First-principles data

crystal & space group & system & theory & remark & result & experiment \\
\hline
tetragonal silicon carbide & No. 136 & -3% uniaxial strain along [100], other dimensions held & r2SCAN+D4 & - & energy relative to the unstrained structure 12.11 meV atom⁻¹; σ_uniaxial (tensile > 0) -11.79 GPa & - \\
trigonal CoCu₂In₂ & No. 156 & at 4 GPa & r2SCAN meta-GGA & - & N(E) within ~0.2 eV of E_F 0.401 states/eV per atom & - \\
orthorhombic Rh₃Ag & No. 65 & - & DFT (PBEsol) & - & cell volume per atom 14.2 A^3/atom & - \\
rhombohedral InGa₄AsSb₄ & No. 160 & - & r2SCAN meta-GGA & metallic, and in good metals electrons carry most of the heat; the lattice part leaves out scattering by electrons, so may be too high & frequency of the lowest Γ-point optical mode (negative values denote imaginary frequencies) 30.80 1/cm; average κ_L at room temperature 11.47 W/(m·K); phonon thermal conductivity perpendicular to the c-axis at room temperature 13.10 W/(m·K); average lattice thermal conductivity of the isotopically pure crystal at room temperature 11.62 W/(m·K) & - \\
NaAgF6 & R-3 & - & PET-MAD-S 1.6 (machine-learned potential) & - & cell volume per atom 13.9 A^3/atom & - \\
trigonal Hg₃Zn₅S₅Se₃ & No. 156 & +1.2% biaxial strain in the (0001) plane & r2SCAN+rVV10 & - & cell volume per atom 23.0 A^3/atom & - \\
tetragonal MgBi₂ & No. 98 & - & DFT-LDA & - & cell volume per atom 31.4 A^3/atom & - \\
orthorhombic V₂Pt₃Pd & No. 25 & - & HSE06 hybrid DFT & - & formation enthalpy -0.58 eV per atom & - \\
tetragonal LuSi₂NbO₈ & No. 119 & - & r2SCAN meta-GGA & - & formation enthalpy -3.20 eV per atom & - \\
tetragonal SnFBr & No. 129 & - & vdW-DF-C09 & - & cell volume per atom 21.2 A^3/atom & - \\
trigonal Si₂CGe & No. 156 & +2.4% biaxial strain in the (0001) plane, other dimensions held & HSE06 hybrid DFT & - & theoretical E_gap 0.00 eV & - \\
tetragonal CsRbTe & No. 129 & -3% biaxial strain in the (001) plane & r2SCAN meta-GGA & - & cell length a 6.001 Å; unit-cell parameter c 9.008 Å; ρ 3.542 g/cm^3; average nearest-neighbor distance ⟨d_NN⟩ 3.729 Å; shortest center-to-vertex distance in the Rb coordination polyhedron 3.682 Å; distance from rubidium to the furthest atom in its first coordination sphere 3.682 Å & - \\
rhombohedral Ta₂MoN₃ & No. 155 & -1% uniaxial strain along [0001] & DFT (PBEsol) & without LO-TO splitting & ω_max(Γ) 581 1/cm & - \\
orthorhombic ordered Si₀.₅Ge₀.₅ & No. 51 & +3% biaxial strain in the (010) plane & r2SCAN meta-GGA & - & energy relative to the unstrained structure 22.19 meV atom⁻¹; mean in-plane normal stress in the tension-positive convention 5.435 GPa & - \\
Cu2InAlOSe3 & P1 & - & r2SCAN meta-GGA & - & cell length a 5.431 Å; lattice parameter b 5.435 Å; unit-cell parameter c 6.577 Å; ρ 5.463 g/cm^3; average nearest-neighbor distance ⟨d_NN⟩ 2.150 Å & - \\
tetragonal KCu₂SbSe₄ & No. 121 & - & HSE06 hybrid DFT & - & B_0 36 GPa & - \\
monoclinic Nb₂Ru₂CN & No. 6 & on the lattice of Mo2Ru2CN & HSE06 hybrid DFT & - & theoretical E_gap 0.00 eV & - \\
trigonal Ta₃MoGe₂C₂ & No. 156 & - & DFT-LDA & - & N(E) within ~0.2 eV of E_F 0.381 states/eV per atom & - \\
orthorhombic Ga₂Al₂As₃Sb & No. 35 & +3% uniaxial strain along [010] & GFN1-xTB (tight binding) & without LO-TO splitting & ω_max(Γ) 327 1/cm & - \\
monoclinic In₂Ga₂AsP₂Sb & No. 3 & at 2 GPa & HSEsol & - & theoretical smallest direct gap 0.611 eV & - \\
rhombohedral LiSc₂NbO₆ & No. 146 & +3% biaxial strain in the (0001) plane & MACE-MPA-0 (machine-learned potential) & - & frequency of the lowest Γ-point optical mode (negative values denote imaginary frequencies) 135.4 1/cm & - \\
cubic NbRh₇ & No. 225 & - & rev-vdW-DF2 & - & cell volume per atom 14.2 A^3/atom & - \\
triclinic Ag₂Zn₂AlGaTe₆ & No. 1 & - & DFT (PBEsol) & doubtful: the gap is so narrow that the bands may be inverted & CBM effective mass 0.07 m_0 & - \\
tetragonal HgP₂ & No. 98 & - & DFT (PBEsol) & doubtful: two programs disagree under PBEsol & elastic tensor component C44 -12.39 GPa & - \\
VGa & Cmcm & on the lattice of TaGa & PBEsol+DMFT & - & theoretical E_gap 0.00 eV & unstrained VGa (phase not stated): band gap 0 eV (a metal, no gap) \\
tetragonal YNb₂Ge₂ & No. 139 & - & rSCAN & - & formation enthalpy -0.70 eV per atom & - \\
ZrSn3S7Se & P3m1 & +1.12% shear strain between [11-20] and [1-100] & r2SCAN+D3(BJ) & - & average nearest-neighbor distance ⟨d_NN⟩ 2.574 Å; shortest center-to-vertex distance in the Zr coordination polyhedron 2.560 Å; distance from zirconium to the furthest atom in its first coordination sphere 2.572 Å & - \\
Pt3Zn2Al & Cmmm & - & PET-OMat-S (machine-learned potential) & without LO-TO splitting & ω_max(Γ) 323 1/cm & - \\
monoclinic SrCa₅Sb₃At₃ & No. 8 & at 6 GPa & r2SCAN meta-GGA & without LO-TO splitting & ω_max(Γ) 229 1/cm & - \\
tetragonal BaCu₂AlS₄ & No. 121 & - & HSE06 hybrid DFT & - & cell volume per atom 21.1 A^3/atom & - \\
tetragonal Sr₂Mn₂OTe₂F₂ & No. 139 & -1.5% uniaxial strain along [110], other dimensions held & sX-LDA & - & net spin moment 0.00 μ_B/atom & - \\
YZrFeAl3 & R3m & - & PBEsol+SOC & - & net spin moment 0.25 μ_B/atom & - \\